Within RPBE at r2SCAN's lattice, the boron–hydrogen complex (B_{Be}–H_{i}) in wurtzite BeO in P63mc (charge -2, C1 symmetry, local vibrational mode: the 2nd highest of 3, a bend or wag of H across its bond to B) is found to have a harmonic vibrational wavenumber of 1303 1/cm. Te-doped Pbcn Hf0.5Zr0.5O2 (3.12 cat.% Te) (fully relaxed, single Zr16Hf15TeO64 SQS) was studied in r2SCAN+rVV10, where its effective coordination of Te atoms equals 4.9, its average bond length of Te equals 2.086 Å, its effective coordination of Hf atoms equals 5.8, its average bond length of Hf equals 2.082 Å, its effective coordination of Zr atoms equals 5.8 and its average bond length of Zr equals 2.098 Å. Within rev-vdW-DF2, the elementary step *SiI4 → *SiI3 + *I on the Si/Ti-terminated (131) facet of TiSi2 (C54 structure, a < b < c) (remark: this method missed its lab check; it probably has a faster way to split; no saddle, as the path falls straight to the products; a reactant or product has no intact minimum) is found to have an E_a,app along the proposed path (gas-phase reactant as reference) of -2.92 eV. Within r²SCAN, KAu4Sn2 in I-4c2 (r2SCAN-relaxed structure) is found to have an average Fermi velocity of 8.36 ×10⁵ m/s. Within r2SCAN with semicore states, an O atom (bonded to 2 Ga at 1.80 to 1.82 Å) in amorphous In-Ga mixed oxide with a molar In-to-Ga ratio of 1:2 (defect-free quenched configuration #2) (remark: such values missed their lab check; a learned potential made the glass) is found to have a ¹⁷O QCC (C_Q) of -5.36 MHz. the gas-phase reaction Zr(iPr)(OMe)3 → Zr(OMe)3 + iPr was studied in PBE0-D3(BJ), where its length of the Zr-C bond to the dissociating ligand before dissociation equals 2.244 Å, its total Wiberg-Mayer bond index to the leaving ligand equals 0.80, its relaxed bond force constant k_relaxed for the bond that dissociates equals 170 N/m, its QTAIM charge of the leaving ligand in the reactant equals -0.53 e and its bond snapping energy (electronic, unrelaxed fragments) equals 301 kJ mol⁻¹. the reaction NbO(OH)3(g) + e⁻ → Nb(OH)3⁺(g) + O⁻(g) + e⁻ was studied in PBE0-D3(BJ)//ωB97X-D3(BJ) (remark: not checked against measurements), where its thermochemical threshold at 0 K equals 12.62 eV. Within r²SCAN, an In atom (bonded to 6 O at 2.10 to 2.65 Å) in a-InGaZnO4 at a low density of 4.75 g/cm³ (defect-free quenched configuration #2) (remark: such values missed their lab check, which had only other elements; a learned potential made the glass) is found to have a C_Q (e²qQ/h) of ¹¹⁵In of 301 MHz and a quadrupolar asymmetry parameter η_Q of 0.46. hydroxylated monoclinic HfO2(-111), with 2.3 terminal OH and 2.3 bridging OH per nm², after replacing 0.8 OH per nm² by Cl (cell area 1.31 nm²) was studied in r2SCAN+rVV10, where its q_Cl from Bader charge analysis, averaged over added Cl with 1 Hf in the first coordination shell equals -0.75 e and its mean bonded Cl-Hf interatomic distance, added Cl attached to 1 Hf equals 2.575 Å. Within GGA-PBEsol, the Σ27 (115)[1-10] symmetric tilt grain boundary in rock-salt TiN (remark: not checked against measurements) is found to have an interfacial energy of the grain boundary of 2.642 J m-2. Within r²SCAN, a chromium-vacancy complex (Cr_{Cu}–V_{Cu}) in Cu in Fm-3m (lowest-energy state along the hop path) is found to have a solute local moment of 3.5 μB and a defect-induced change in total magnetic moment of 4.3 μB. Within r2SCAN + SOC + Boltzmann transport with a constant mean free path, Cu3Au-type Ni3Sn (r2SCAN-relaxed structure) (remark: not checked against measurements) is found to have a transverse ordinary magnetoresistance Δρ/ρ_0 (three-axis mean, B × mean free path = 100 T·nm) of 1.2 %, a transverse ordinary magnetoresistance Δρ/ρ_0 (three-axis mean, B × mean free path = 1000 T·nm) of 45 %, an ordinary (orbital) longitudinal magnetoresistance averaged over three axes at a field–mean-free-path product of 100 T nm of 0.49 % and an ordinary (orbital) longitudinal magnetoresistance averaged over three axes at a field–mean-free-path product of 1000 T nm of 9.6 %. Within HSE, missing O atom near the interface of amorphous HfO2 with amorphous InGaZn4O7 (0.9 Å into the amorphous InGaZn4O7 from interface 2, total charge 0, reaction: the O vacancy + H2 → 2 H on its cations) (remark: one path at one site in one model; an end point may not be fully relaxed; not checked against measurements) is found to have an energy of the reaction-path starting point relative to the neutral site and H2 at infinite separation of 0.77 eV and a final-state energy, E_FS, with the bare neutral site and H2 in the gas phase as the energy zero of 0.35 eV. Within r2SCAN ΔSCF on r2SCAN+rVV10 geometries, a C atom (in C2H5; bonded to 2 H and C, and to 3 W of the surface) of reacted ZnEt2 (split into C2H5Zn (on W) and C2H5 (on W)) on bare W(110) surface (adsorption density 0.88 nm⁻²) (remark: not checked against measurements; other products may be lower) is found to have a core-level C 1s binding-energy shift (relative to C bonded to 2 H, C and Zn in gaseous ZnEt2, after adding the adsorbate-free surface's work function) of 0.27 eV, an initial-state part of the C 1s shift (relative to C bonded to 2 H, C and Zn in gaseous ZnEt2, after adding the adsorbate-free surface's work function) of 3.13 eV and a final-state (screening) part of the C 1s shift (relative to C bonded to 2 H, C and Zn in gaseous ZnEt2, after adding the adsorbate-free surface's work function) of -2.86 eV. Within optB88-vdW//r2SCAN+rVV10, the reaction O-H* + butanal → O-(butanal·H)* on Cu2O(100) surface bearing 5.6 bridging OH groups per nm², representing the native oxide of copper (supercell area of 1.43 nm²) (remark: r2SCAN+rVV10 missed its lab check on barriers) is found to have an activation barrier from the adsorbed state of 1.47 eV and an E_TS relative to the separated reactants of 0.70 eV. Al in place of Hf at the head-to-tail 90° domain wall on (011) in polar orthorhombic (Pca21) Hf0.5Zr0.5O2 (a twin that exchanges b and c, by the operation (a,c,b), cations ordered in planes that alternate along a, charge -1, defect at (0, 0, 0) of the non-polar parent's cell, one defect per 75 Å² of wall) was studied in PBEsol on r2SCAN+rVV10 geometries (remark: not checked against measurements; the periodic cell distorts the wall's potential step; uncorrected for its images' field, which can attract the wall), where its magnitude of the energy change of the defect from one domain to the other equals 0.000 eV. Rh(cyclo[CCHCHCHCH]) adsorbed on Rh(211) was studied in r2SCAN+rVV10//rev-vdW-DF2 (remark: the same calculation in rev-vdW-DF2 missed its lab check; the slab's lower magnetic state isn't used), where its formation energy, ΔE_form, using solid Rh, CH4 gas and H2 gas as references equals 4.97 eV. Strontium incorporated on the indium sublattice in bixbyite In2O3 in Ia-3 (In position of site symmetry S6, defect charge -1) was studied in r²SCAN, where its Sr-O bond length (6 nearest O atoms) equals 2.42 Å and its longitudinal force constant Φ_L(Sr–O) for the 6 O atoms nearest to Sr equals 3.6 eV/Å². Within r2SCAN+rVV10, wurtzite Al0.75Sc0.25N with Si on 6.25% of the cation sites and compensating vacancies on 2.08% of the cation sites ((0001) film at +3% biaxial strain, one quasi-random Al32Sc12Si3N48 cell) is found to have an effective coordination of Al atoms of 3.9, an average bond length of Al of 1.919 Å, an effective coordination of Sc atoms of 4.2, an average bond length of Sc of 2.110 Å, an effective coordination of Si atoms of 3.8 and an average bond length of Si of 1.785 Å. the gas-phase dissociative electron attachment e⁻ + ZrCl3I → ZrCl3 + I⁻ was studied in PBE0-D3(BJ)//ωB97X-D3(BJ) (remark: not checked against measurements), where its thermochemical threshold at 0 K equals 0.44 eV. Within rev-vdW-DF2, solid C10H24Cl2N6Si (SMILES CN(C)C(=N[Si](Cl)(Cl)N=C(N(C)C)N(C)C)N(C)C) (molecular crystal, space group P21/c, 4 formula units per primitive cell, hypothetical packing copied from the Ge analogue) is found to have a dens. of 1.310 g/cm^3 and a lattice parameter along the unique axis of 11.506 Å. Copper incorporated on the carbon sublattice in 3C-SiC in F-43m was studied in DD-RSH-CAM, where its minimum Cu–Si interatomic distance in charge state 0 equals 2.11 Å and its Δr(Cu) from the lattice site, q = 0 equals 0.25 Å. a Pca2_1 Hf0.5Zr0.5O2 (001) slab in vacuum (12 cation layers) (1 O²⁻ per 53 Å² in excess on the positive surface with an equal deficit on the negative surface, 1×2 cell, Hf and Zr occupying alternate planes, polar along c) was studied in r2SCAN+rVV10 (remark: not checked against measurements), where its layer-averaged bond length for cation layer 7 (layer 1 at the positive polar face) equals 2.140 Å, its layer-averaged bond length for cation layer 8 (layer 1 at the positive polar face) equals 2.140 Å, its layer-averaged bond length for cation layer 9 (layer 1 at the positive polar face) equals 2.139 Å, its layer-averaged bond length for cation layer 10 (layer 1 at the positive polar face) equals 2.137 Å, its layer-averaged bond length for cation layer 11 (layer 1 at the positive polar face) equals 2.133 Å and its layer-averaged bond length for cation layer 12 (layer 1 at the positive polar face) equals 2.046 Å. Within r2SCAN+rVV10, SrTiO3 with the perovskite structure ((111) film clamped to the lattice of SrRuO3, space group Cc, pseudocubic axes a ≤ b ≤ c) (remark: not checked against measurements; functionals disagree on whether it's polar; the cell is polar, so this may be a frozen ferroelectric's response; omits the quantum motion that keeps real SrTiO3 non-polar) is found to have a polarization estimated from nominal ionic charges of 10.1 μC/cm².